{"formula": "Ga₂O₃ with an amorphous structure", "case": "Ga atom (bonded to 4 O; 3.67 Å from the defect) at interstitial H (charge +1; as a hydroxyl; nearest metals Ga at 2.4 Å, Ga at 2.7 Å, Ga at 3.1 Å, Ga at 3.3 Å and Ga at 3.3 Å)", "xc": "HSE06 on r2SCAN geometries", "remark": "such values missed their lab check; a learned potential made the glass", "NQCC C_Q for Ga-71 [MHz]": 13.4}
{"formula": "zinc-blende GaP", "sg": "F-43m", "case": "P on Ga's site, charge +1, spin 1/2, about C3v symmetry, nucleus: Ga with 4 P at 2.36 to 2.37 Å, 9.86 Å from the atom with the most spin, mean of 3 alike", "xc": "HSE06", "remark": "the isotropic part lacks core polarization", "smallest-magnitude principal value of the ⁶⁹Ga hyperfine tensor [MHz]": 15.2, "⁶⁹Ga A-tensor eigenvalue of intermediate magnitude [MHz]": 15.3, "gallium-69 hyperfine parameter along the principal axis of strongest coupling [MHz]": 17.4}
{"formula": "bare (111) face of Pd", "case": "recoil ejection of Pd from the surface, outward normal kick, outermost Pd site with 9 Pd-Pd bonds to the surface, 0.79 nm² surface cell at 0 K", "xc": "r2SCAN molecular dynamics", "remark": "this method missed its lab check on differences between elements' cohesive energies; r2SCAN probably overstates the slab's magnetism; from the kinematics of one elastic head-on hit from behind, so not a sputtering threshold", "He ion energy at which the maximum energy transfer equals the threshold recoil energy [eV]": 39.3, "Ne ion energy at which the maximum energy transfer equals the threshold recoil energy [eV]": 10.2, "Ar ion energy at which the maximum energy transfer equals the threshold recoil energy [eV]": 6.92, "Kr ion energy at which the maximum energy transfer equals the threshold recoil energy [eV]": 5.57, "Xe ion energy at which the maximum energy transfer equals the threshold recoil energy [eV]": 5.55, "threshold incident electron energy Eth for knock-on ejection [keV]": 219}
{"formula": "InAlP₂", "sg": "P4̄m2", "case": "Zn dopant on an In site (Zn_{In})", "xc": "r2SCAN with HSE06 band edges", "remark": "this method missed its lab check", "most positive stable charge state [e]": 0.00, "lowest charge state that is stable [e]": -1}
{"formula": "amorphous-phase La₂Si₂O₇", "case": "one H2O molecule, static geometry at the minimum-energy site of one simulation cell, centre 2.14 Å from the closest atom of the guest-free glass, closest contact H···O = 1.52 Å", "xc": "r2SCAN+rVV10", "remark": "a learned potential made the glass; bonds of the glass change; for the intact gas, which may also react with the glass; a lower site may be missing", "net molecular charge (Bader) [e]": -0.03, "length of the molecule's longest bond [angstrom]": 1.024, "maximum host-atom displacement [angstrom]": 0.55, "deformation energy of the glass [eV]": 0.43}
{"formula": "α-quartz SiO₂", "sg": "P3₂21", "case": "Pb dopant on a Si site (Pb_{Si}), charge -1, spin 1/2, about C1 symmetry, nucleus: O with 2 Si at 1.59 to 1.60 Å, 4.52 Å from the atom with the most spin", "xc": "PBEsol on HSE06 geometries", "isotropic hyperfine interaction with the oxygen-17 nucleus [MHz]": -10.1, "electron–nuclear dipolar coupling constant T for ¹⁷O (A∥ = A_iso + 2T) [MHz]": -1.82, "electric quadrupole interaction constant eQV_zz/h of O-17 [MHz]": -4.89, "local spin population from Voronoi analysis [electrons]": 0.012}
{"formula": "RuHF₄* + H* → RuF₄* + H₂* step on the (0001) surface of Ru", "xc": "harmonic transition-state theory on r2SCAN+rVV10//rev-vdW-DF2", "remark": "the same calculation in rev-vdW-DF2 missed its lab check on barriers; the saddle has no imaginary mode on a rigid slab", "200 °C forward rate constant per site at unit coverages, log10(k/s⁻¹)": 2.5, "300 °C forward rate constant per site at unit coverages, log10(k/s⁻¹)": 4.5, "400 °C forward rate constant per site at unit coverages, log10(k/s⁻¹)": 5.9, "300 °C reverse rate constant per site at unit coverages, log10(k/s⁻¹)": 6.1}
{"formula": "AuAl2", "sg": "Fm-3m", "case": "free-standing 1.06 nm thick (110) film, 5 atomic layers", "xc": "RPBE on rescaled r2SCAN geometries", "remark": "not checked against measurements", "E − E_bulk per atom at 0 K [eV atom⁻¹]": 0.225, "(E − E_bulk)/A at 0 K (A the nominal surface area) [J m-2]": 1.03}